Crystal	Case	Method	Remark	Result
amorphous mixed oxide of indium, gallium and zinc in the atomic proportions 2:2:1	In atom (bonded to 5 O at 2.09 to 2.23 Å) (the lower in coupling of 2 such), no defects, quench #5	r2SCAN meta-GGA	such values missed their lab check, which had only other elements; a learned potential made the glass; the sign means little, as η is near 1	C_Q(¹¹⁵In) 171 MHz; electric-field-gradient (EFG) asymmetry η 0.96
free-standing (001) slab of tetragonal (P42/nmc) ZrO2 with 8 cation layers	both surfaces with 2 × (2 F in place of one O) per 26 Å² cell each, indexed to a 3.6 Å × 3.6 Å × 5.2 Å cell	r2SCAN+rVV10	not checked against measurements; the film left that phase as it relaxed, and what it became depends on the search	average bond length in cation layer 1 from the surface (averaged over both surfaces) 2.152 Å; average bond length in cation layer 2 from the surface (averaged over both surfaces) 2.151 Å; average bond length in cation layer 3 from the surface (averaged over both surfaces) 2.166 Å; average bond length in cation layer 4 from the surface (averaged over both surfaces) 2.163 Å
gas-phase ion-pair formation e⁻ + SeHMe → SeH⁻ + CH3⁺ + e⁻	-	r2SCAN-D4//ωB97X-D3(BJ)	not checked against measurements	0 K thermochemical limit for the reaction 10.52 eV
bcc Mo(110)/melt-quenched MoO2/bcc Mo(110) junction with a MoO2 thickness of about 7 Å	minimum-energy sample out of 3 small ones, bottom layer first, close-packed directions ∥	PBEsol + Landauer transport	the same calculation in r2SCAN missed its lab check on sharp joins of pure metals; a learned potential made the glass; the film has reacted with the leads; its magnetic state is unsure	Sharvin-corrected specific resistance 6.15 fΩ m²; mean electron reflection probability 88.0 %; Landauer conductance per unit cross-sectional area 0.1430 ×10¹⁵ S/m²
amorphous mixed oxide of indium, gallium and zinc in the atomic proportions 5:1:3	Zn atom (neighbours O at 1.82, 1.84 and 1.99 Å; nearest metal Ga at 2.78 Å; 2.66 Å from the defect) at an O vacancy (charge +2; the missing O was bonded to 1 Ga and 2 Zn; nearest metals Zn at 2.4 Å, Ga at 2.5 Å, Zn at 2.7 Å, Zn at 3.0 Å and Zn at 3.4 Å)	r2SCAN meta-GGA	such values missed their lab check; a learned potential made the glass; includes a lasting rearrangement of the glass	zinc-67 quadrupolar coupling C_Q 49.3 MHz; electric-field-gradient (EFG) asymmetry η 0.82
C54 titanium digermanide	relaxed using the r2SCAN functional, a the shortest axis and c the longest	PBEsol + Boltzmann transport with a constant relaxation time	the same calculation in r2SCAN missed its lab check on Hall coefficients for a constant mean free path; the mean Hall coefficient's sign depends on the scattering that is assumed	ordinary low-field Hall coefficient RH for B ∥ a at 295 K (negative for electrons) -0.843 ×10⁻¹⁰ m³/C; ordinary low-field Hall coefficient RH for B ∥ b at 295 K (negative for electrons) -1.36 ×10⁻¹⁰ m³/C; normal Hall coefficient at 295 K in a weak magnetic field parallel to c (negative for n-type conduction) -1.23 ×10⁻¹⁰ m³/C; orientationally averaged weak-field ordinary Hall coefficient at 295 K -1.14 ×10⁻¹⁰ m³/C
clean Si(001)-(2×1) with one subsurface As atom just below the reaction site	reaction PH3(g) → PH2* + H* (dissociative adsorption) at the two atoms of one dimer (bare Si and bare Si), cell cross-section 2.36 nm² parallel to the surface	r2SCAN+rVV10	this method missed its lab check on barriers	surface reaction barrier from the adsorbed reactant, E_act 0.79 eV; ΔETS with reactants at infinite separation as reference -0.46 eV; reverse activation energy 1.73 eV
clean Co(0001) surface	full inhibitor layer of bis(dimethylamino)dimethylsilane (bound by SiMe2(NMe2)2 → SiC6H17N2* + ½ H2), 1.47 nm² supercell, coverage of 0.7 molecules/nm²	r2SCAN+rVV10	another form might fill its gaps	electron work function 3.71 eV